{"formula": "η2-CuAl(001) (Al/Cu-terminated, axes b < c < a) with an adlayer of Cl atoms", "case": "1.23 nm² of surface per periodic cell", "xc": "RPBE//rev-vdW-DF2", "remark": "not checked against measurements", "mean energy of formation per adsorbate from Cl2(g) at 0.8 per nm² [eV]": -2.42, "mean energy of formation per adsorbate from Cl2(g) at 4.1 per nm² [eV]": -2.24, "mean energy of formation per adsorbate from Cl2(g) at 5.7 per nm² [eV]": -2.05}
{"formula": "gaseous borane (BH3)", "case": "B atom (bonded to 3 H), molecule in vacuo", "xc": "all-electron r²SCAN ΔSCF on r²SCAN+rVV10 geometries", "B 1s binding energy shift relative to B bonded to 3 Cl in gas-phase BCl3 [eV]": -2.12}